Calculated properties

Crystal; Space group; Case; Method; Remark; Result
NbHf3N; No. 221; -; TM; -; density of states within about 0.2 eV of the Fermi level 0.542 states/eV per atom
MAX-phase GaMo2C; -; -0.75% uniaxial deformation along [11-20]; optB86b-vdW; -; density of states within about 0.2 eV of the Fermi level 0.577 states/eV per atom
SnCoCd2; No. 194; -; MS-PBEl; -; density of states within about 0.2 eV of the Fermi level 0.348 states/eV per atom
AlCu4Ti5; No. 123; -; GGA-PBEsol; -; density of states within about 0.2 eV of the Fermi level 1.183 states/eV per atom
Au3Sn; Fm-3m; -; WC; -; density of states within about 0.2 eV of the Fermi level 0.191 states/eV per atom
Pt5Mo; No. 123; lattice parameters set to CrPt5 values; r²SCAN; -; density of states within about 0.2 eV of the Fermi level 1.184 states/eV per atom
Zn2BaSi; No. 63; -; r²SCAN; -; "density of states within about 0.2 eV of the Fermi level 0.278 states/eV per atom; shear modulus (Hill average) 30.92 GPa; Young's modulus (Hill average) 76.90 GPa; energy relative to the R3m structure -33.51 meV/atom; Poisson's ratio (Hill average) 0.244; longitudinal speed of sound in a polycrystal 4.123 km/s"
Cd3Ag2Au4; No. 12; -; PBEsol+D3(BJ); -; density of states within about 0.2 eV of the Fermi level 0.320 states/eV per atom
La2RhNiB2N2; P-4m2; -; SCAN; -; density of states within about 0.2 eV of the Fermi level 0.273 states/eV per atom
Sn2Ni3Cu2; No. 12; pressurized to 3 GPa; SCAN; -; density of states within about 0.2 eV of the Fermi level 0.547 states/eV per atom
TiAl2; Cmmm; +2.25% biaxial strain in the (100) plane, other dimensions held; GGA-PBEsol; -; "density of states within about 0.2 eV of the Fermi level 0.451 states/eV per atom; energy relative to the unstrained cell 12.78 meV/atom; mean in-plane stress, positive in tension 5.548 GPa"
Zn2WZr5; No. 139; under biaxial strain of -3% in the (110) plane, other dimensions fixed; r²SCAN; -; "density of states within about 0.2 eV of the Fermi level 0.967 states/eV per atom; energy relative to the unstrained cell 25.37 meV/atom; mean in-plane stress, positive in tension -7.557 GPa"
Cu3AsTe4; No. 121; sheared by +1.5% between the [110] and [001] axes; GGA-PBEsol; -; "density of states within about 0.2 eV of the Fermi level 0.376 states/eV per atom; energy relative to the unstrained cell 0.527 meV/atom; shear stress 0.418 GPa"
AlAg4; No. 166; -; LDA; -; density of states within about 0.2 eV of the Fermi level 0.278 states/eV per atom
BiNb2O6; No. 12; -; OFR2; -; density of states within about 0.2 eV of the Fermi level 0.434 states/eV per atom
Mn2PdGaN; No. 123; -; MS-PBEl; "not the ground state; doubtful: it relaxed to a cell whose proportions differ from the given one's by over 8%"; "density of states within about 0.2 eV of the Fermi level 0.582 states/eV per atom; spin polarisation near the Fermi level -10.25 %; largest spin moment on one atom 3.447 μB"